Q: What does r²SCAN give for La₅Rh₃In₂ (I2₁3)?
A: The formation energy from the elements is -0.74 eV atom⁻¹.

Q: What does PBE give for LuIr₂GeSi (P4/nmm)?
A: The formation energy from the elements is -0.81 eV atom⁻¹.

Q: What does r²SCAN give for InSBr (indium sulfide bromide) (P2₁/m)?
A: The formation energy from the elements is -0.85 eV atom⁻¹.

Task: estimate the PBE result for Cs2Hg3Te2Se2 (Iba2).
Answer: formation energy from the elements -0.58 eV atom⁻¹

Task: estimate the r²SCAN+rVV10 result for USb₂O₆ (C2/m).
Answer: formation energy from the elements -2.29 eV atom⁻¹

Q: What does HSE06 give for rock salt strontium telluride (Fm3̄m)?
A: The formation energy from the elements is -1.96 eV atom⁻¹.

Task: estimate the r²SCAN result for PrAu4Zn2 (I4/mmm).
Answer: formation energy from the elements -0.55 eV atom⁻¹

Task: estimate the PBE result for Mg₅PdO₄ (R3̄m).
Answer: formation energy from the elements -2.19 eV atom⁻¹

Q: What does r²SCAN+rVV10 give for NaCuHfSe₃ (Pnma)?
A: The formation energy from the elements is -1.22 eV atom⁻¹.

Task: estimate the r²SCANh result for HfTi2O6 (P312).
Answer: formation energy from the elements -3.35 eV atom⁻¹

In experiments on Na2Fe2O4 (phase not stated), the formation enthalpy is -1330.5 kJ/mol (298 K).
Task: estimate the r²SCAN+U+rVV10 result for NaFeO₂ (sodium ferrite) (I4̄2d).
Answer: formation energy from the elements -1.76 eV atom⁻¹

Q: What does r²SCAN give for antiperovskite Ca3PbO (Pm-3m) (no spin)?
A: The formation energy from the elements is -1.76 eV atom⁻¹.

Q: What does r²SCAN+D4 give for C₂O₂N₂S₂ (P2₁2₁2)?
A: The formation energy from the elements is -0.15 eV atom⁻¹.

Q: What does r²SCAN+rVV10 give for K₂Tl₈Se₅ (P1)?
A: The formation energy from the elements is -0.60 eV atom⁻¹.

Q: What does r²SCAN+rVV10 give for MgGa₂Te₄ (I4̄)?
A: The formation energy from the elements is -0.57 eV atom⁻¹.

Task: estimate the r²SCAN result for FeNiRh₃Sn (I4/mmm).
Answer: formation energy from the elements -0.25 eV atom⁻¹

Task: estimate the r²SCAN result for Sc2MnIr5B2 (P4/mbm).
Answer: formation energy from the elements -0.86 eV atom⁻¹

Measurements on MnBr2 (P-3m1) find a formation enthalpy of -91 kcal/mol, or -1.32 eV/atom (298 K).
Task: estimate the r²SCAN+rVV10 result for MnBr₂ (manganese dibromide) (P3̄m1).
Answer: formation energy from the elements -1.22 eV atom⁻¹

Q: What does r²SCAN give for Na₂OsSbO₆ (P2₁/c)?
A: The formation energy from the elements is -1.57 eV atom⁻¹.

Task: estimate the PBE result for Li₆Al (R3̄m).
Answer: formation energy from the elements -0.06 eV atom⁻¹

Task: estimate the r²SCAN result for Ba₂InO₃F (P4/nmm).
Answer: formation energy from the elements -2.81 eV atom⁻¹

Task: estimate the r²SCAN result for Li₂P₂S₆ (C2/m).
Answer: formation energy from the elements -0.68 eV atom⁻¹

Q: What does r²SCAN give for LiFe₆PtN₂ (Immm)?
A: The formation energy from the elements is -0.19 eV atom⁻¹.

As measured, Pd(OH)2 (amorphous) has a formation enthalpy of -386 kJ/mol, or -0.8 eV/atom.
Q: What does r²SCAN+rVV10 give for Pd(OH)2 (P-3m1)?
A: The formation energy from the elements is -0.67 eV atom⁻¹.

Q: What does r²SCAN give for FeBeSi (Fdd2)?
A: The formation energy from the elements is -0.27 eV atom⁻¹.

Task: estimate the r²SCAN result for La₃Ni₄P₄O₂ (I4/mmm).
Answer: formation energy from the elements -1.71 eV atom⁻¹

Q: What does r²SCAN give for YCo₂Ga₃ (P6/mmm) (spin-paired calculation)?
A: The formation energy from the elements is -0.39 eV atom⁻¹.

In experiments on Na2S (Fm-3m), the formation enthalpy is -366.1 kJ/mol (cubic, 298 K).
Q: What does r²SCAN+rVV10 give for antifluorite disodium sulfide (Fm3̄m)?
A: The formation energy from the elements is -1.27 eV atom⁻¹.

Task: estimate the r²SCAN result for SrCo3B2 (P6/mmm).
Answer: formation energy from the elements -0.05 eV atom⁻¹

Task: estimate the r²SCAN result for orthorhombic silicon diphosphide (Pbam).
Answer: formation energy from the elements -0.16 eV atom⁻¹

Q: What does r²SCAN give for Y6Ni2Sn (Immm)?
A: The formation energy from the elements is -0.40 eV atom⁻¹.

Task: estimate the HSE06 result for BaYCuSe₃ (Cmcm).
Answer: formation energy from the elements -1.83 eV atom⁻¹